Calculated properties

Within DFT-PBEsol, a neutral zirconium-site vacancy in CuZr2Sb3 [P-4m2] (24-atom cell) is found to have a mean outward shift of the defect site's first shell of neighbours of -0.027 Å and a largest shift of a host atom of 0.203 Å.
A neutral hafnium-site vacancy (next to 3 C and 3 N) in Hf2ZrCN2 [P3m1] (24-atom cell) was studied in DFT-r2SCAN, where its mean outward shift of the defect site's first shell of neighbours equals 0.108 Å and its largest shift of a host atom equals 0.127 Å.
A neutral Ti vacancy in TiPtSi [Pnma] (24-atom cell) was studied in DFT-PBE, where its mean outward shift of the defect site's first shell of neighbours equals -0.016 Å and its largest shift of a host atom equals 0.114 Å.
Within DFT-PBEsol, a neutral hafnium-on-titanium antisite in ordered Hf0.5Ti0.5O2 [I-4m2] (under -1.6% of biaxial strain in the (001) plane, 30-atom cell) is found to have a mean outward shift of the defect site's first shell of neighbours of 0.081 Å and a largest shift of a host atom of 0.100 Å.
A neutral arsenic-site vacancy in CuAu-ordered GaP0.5As0.5 (32-atom cell) was studied in DFT-PBEsol, where its mean outward shift of the defect site's first shell of neighbours equals -0.328 Å and its largest shift of a host atom equals 0.449 Å.
Within rVV10, a neutral tellurium-site vacancy (site 2 of 4) in ordered W0.25Mo0.75Te2 [P-6m2] (36-atom cell) is found to have a mean outward shift of the defect site's first shell of neighbours of 0.478 Å and a largest shift of a host atom of 1.778 Å.
Within DFT-PBE, a neutral hafnium-site vacancy in CaMg4Hf [P-6m2] (36-atom cell) is found to have a mean outward shift of the defect site's first shell of neighbours of 0.066 Å and a largest shift of a host atom of 0.209 Å.
Within DFT-PBE, a neutral Se vacancy (next to 3 Cd and 1 Zn) in CdZn2Se3 [P3m1] (24-atom cell) is found to have a mean outward shift of the defect site's first shell of neighbours of -0.275 Å and a largest shift of a host atom of 0.540 Å.